DFT results

4-atom Ta cluster on the Ru(0001) surface, lowest form found, unreacted with the surface
functional: r²SCAN+rVV10
remark: this method missed its lab check
binding energy per atom against isolated adatoms (positive if bound): -0.12 eV
energy to detach one atom as an isolated adatom: -0.21 eV
energy per atom relative to the bulk metal: 0.37 eV
binding energy per atom against free atoms (positive if bound): 7.93 eV
energy to split into adsorbed clusters of 2 and 2 atoms: -0.06 eV

a 4-atom Ni cluster on TiN(111), with a full layer of O in the places of the next N, lowest form found, unreacted with the surface
functional: RPBE
remark: the same calculation in r2SCAN+rVV10 missed its lab check; an idealized termination
binding energy per atom against isolated adatoms (positive if bound): 0.67 eV
energy to detach one atom as an isolated adatom: 1.40 eV
energy per atom relative to the bulk metal: 1.55 eV
binding energy per atom against free atoms (positive if bound): 2.59 eV

a 4-atom Mn cluster on monolayer h-BN, lowest form found, unreacted with the surface
functional: GGA-PBEsol
remark: the same calculation in r2SCAN+rVV10 missed its lab check; the flat form may be barely stable, or a saddle; its magnetic state differs between methods
binding energy per atom against isolated adatoms (positive if bound): 1.38 eV
energy to detach one atom as an isolated adatom: 2.40 eV
binding energy per atom against free atoms (positive if bound): 1.46 eV
energy to split into adsorbed clusters of 2 and 2 atoms: 2.47 eV

2-atom Sn cluster on the Mo(110) surface, lowest form found, unreacted with the surface
functional: RPBE
remark: the same calculation in r2SCAN+rVV10 missed its lab check
binding energy per atom against isolated adatoms (positive if bound): 0.08 eV
energy to detach one atom as an isolated adatom: 0.15 eV
binding energy per atom against free atoms (positive if bound): 3.94 eV

Cu_n (n = 5) on an α-cristobalite SiO₂(101) slab with 4.9 surface Si-H bonds per nm², lowest form found, unreacted with the surface
functional: GGA-PBEsol
remark: the same calculation in r2SCAN+rVV10 missed its lab check; rests on an intact structure that is metastable against reacting with the surface; the program warned about an electronic state; a cluster changed between flat and heaped in this method; the flat form may be barely stable, or a saddle; the flat form isn't level
binding energy per atom against isolated adatoms (positive if bound): 2.09 eV
energy to detach one atom as an isolated adatom: 2.56 eV
energy per atom relative to the bulk metal: 1.77 eV
binding energy per atom against free atoms (positive if bound): 2.31 eV
energy to split into adsorbed clusters of 3 and 2 atoms: 2.63 eV

Rh ad-cluster of 2 atoms on Si(111) with full H termination, one H to each top Si atom, lowest form found, including any reaction with the surface
functional: rev-vdW-DF2
remark: the same calculation in r2SCAN+rVV10 missed its lab check; it reacts with the surface, and a lower structure may well be missing
binding energy per atom against isolated adatoms (positive if bound): 0.08 eV
energy per atom relative to the bulk metal: 1.21 eV
binding energy per atom against free atoms (positive if bound): 4.90 eV

2-atom Ti cluster on the W(110) surface, lowest form found, unreacted with the surface
functional: RPBE
remark: the same calculation in r2SCAN+rVV10 missed its lab check
binding energy per atom against isolated adatoms (positive if bound): 0.10 eV
energy to detach one atom as an isolated adatom: 0.20 eV
energy per atom relative to the bulk metal: -0.21 eV
binding energy per atom against free atoms (positive if bound): 5.02 eV

Mo_2 on clean GaN(101̄0), lowest form found, unreacted with the surface
functional: rev-vdW-DF2
remark: the same calculation in r2SCAN+rVV10 missed its lab check
binding energy per atom against isolated adatoms (positive if bound): 1.12 eV
energy to detach one atom as an isolated adatom: 2.23 eV
energy per atom relative to the bulk metal: 2.30 eV
binding energy per atom against free atoms (positive if bound): 4.46 eV

Al_3 cluster on 1L-WSe₂, lowest form found, unreacted with the surface
functional: rev-vdW-DF2
remark: the same calculation in r2SCAN+rVV10 missed its lab check
binding energy per atom against isolated adatoms (positive if bound): 0.55 eV
energy to detach one atom as an isolated adatom: 1.06 eV
energy per atom relative to the bulk metal: 1.72 eV
binding energy per atom against free atoms (positive if bound): 1.62 eV

Rh_4/θ-TaN(0001):NH (1 ML, on the next N sites), lowest form found, unreacted with the surface
functional: GGA-PBEsol
remark: the same calculation in r2SCAN+rVV10 missed its lab check; rests on an intact structure that is metastable against reacting with the surface; an idealized termination
binding energy per atom against isolated adatoms (positive if bound): 1.10 eV
energy to detach one atom as an isolated adatom: 1.98 eV
energy per atom relative to the bulk metal: 2.91 eV
binding energy per atom against free atoms (positive if bound): 3.76 eV
energy to split into adsorbed clusters of 2 and 2 atoms: 3.14 eV

Rh_4 cluster on a 1T-SnS₂ monolayer, lowest form found, unreacted with the surface
functional: GGA-PBEsol
remark: the same calculation in r2SCAN+rVV10 missed its lab check; rests on an intact structure that is metastable against reacting with the surface; the flat form isn't level
binding energy per atom against isolated adatoms (positive if bound): -0.42 eV
energy per atom relative to the bulk metal: 1.39 eV
binding energy per atom against free atoms (positive if bound): 5.29 eV

a 2-atom Bi cluster on Cu(111), lowest form found, unreacted with the surface
functional: r²SCAN+rVV10
remark: this method missed its lab check
binding energy per atom against isolated adatoms (positive if bound): 0.15 eV
energy to detach one atom as an isolated adatom: 0.30 eV
binding energy per atom against free atoms (positive if bound): 3.14 eV

a 2-atom Pt cluster on hydroxylated α-Al2O3(0001), with 15.3 bridging OH per nm², lowest form found, unreacted with the surface
functional: r²SCAN+rVV10
remark: this method missed its lab check
binding energy per atom against isolated adatoms (positive if bound): 0.91 eV
energy to detach one atom as an isolated adatom: 1.81 eV
energy per atom relative to the bulk metal: 3.22 eV
binding energy per atom against free atoms (positive if bound): 2.89 eV

5-atom Pt cluster on the Ti(0001) surface, lowest form found, unreacted with the surface
functional: RPBE
remark: the same calculation in r2SCAN+rVV10 missed its lab check; the slab's magnetism may be an artefact
binding energy per atom against isolated adatoms (positive if bound): -0.09 eV
energy per atom relative to the bulk metal: -1.65 eV
binding energy per atom against free atoms (positive if bound): 6.48 eV
energy to split into adsorbed clusters of 3 and 2 atoms: -0.20 eV

a 6-atom Al cluster on a free monolayer of MoS2, with one top S in 16 missing, lowest form found, unreacted with the surface
functional: r²SCAN+rVV10
remark: this method missed its lab check; each separated part has a vacancy of its own
binding energy per atom against isolated adatoms (positive if bound): -0.12 eV
energy to detach one atom as an isolated adatom: -0.12 eV
energy to split into adsorbed clusters of 4 and 2 atoms: -1.04 eV
energy to split into adsorbed clusters of 3 and 3 atoms: -0.72 eV

a 2-atom Cu cluster on β-Si3N4(10-10) with 4.5 NH2 and 4.5 NH per nm², lowest form found, unreacted with the surface
functional: rev-vdW-DF2
remark: the same calculation in r2SCAN+rVV10 missed its lab check; may include a change of the surface itself
binding energy per atom against isolated adatoms (positive if bound): 1.00 eV
energy to detach one atom as an isolated adatom: 1.99 eV
energy per atom relative to the bulk metal: 1.58 eV
binding energy per atom against free atoms (positive if bound): 2.02 eV